First-principles data

- trigonal Bi₂Sb₄Te₉ (space group P3̄m1, no. 164): rev-vdW-DF2 cell volume per atom 33.4 A^3/atom